First-principles data

Compound; Space group; Theory; Remark; Formation energy per atom [eV atom⁻¹]
ZnSnSSe; R-3m, No. 166; r2SCAN meta-GGA; -; -0.46
AcCuOTe; P4/nmm, No. 129; vdW-DF2; -; -2.04
Cu2Si; P4/nmm, No. 129; DFT-LDA; doubtful: it includes the strain energy of another functional's geometry; 0.00
Na2PtO2; P-3m1, No. 164; HSE06 hybrid DFT; doubtful: it includes the strain energy of another functional's geometry; -0.53
Ti2CSi; Imm2; PET-MAD-S 1.6 (machine-learned potential); -; -0.53
Co2Pt2CuAl; P4mm, No. 99; DFT (PBEsol); -; -0.19
Zr3MoSi2; Fmm2, No. 42; r2SCAN meta-GGA; -; -0.67
ordered ZrSe1.5Te0.5; P3m1, No. 156; vdW-DF-cx; -; -1.24
W2NbSb; P42/mmc, No. 131; SOGGA11; -; 0.13
RuAl2; Fddd; r2SCAN meta-GGA; -; -0.78
KSnH; P21/m, No. 11; r2SCAN meta-GGA; -; -0.27
Ta2W4Ti; R-3m, No. 166; PET-MAD-S 1.6 (machine-learned potential); -; -0.08